First-principles data

| compound | symmetry | functional | magnetic moment per atom [μ_B/atom] |
|---|---|---|---|
| hexagonal CsY2Te3 | P63/mmc | DFT-PBE | 0.0 |
| ZnBeAlF7 | P21/m | DFT-r2SCAN | 0.0 |
| PbNbS2 | P63/mmc | DFT-r2SCAN | 0.0 |
| tetragonal KNi2S2 | I4/mmm | DFT-PBE | 0.0 |